First-principles data

* tetragonal Co2PtSi2(100) surface (P4/mbm), 6.6 Å film: hybrid DFT (HSE06) (remark: doubtful: it includes the strain energy of another functional's geometry) specific surface energy 1.13 J m-2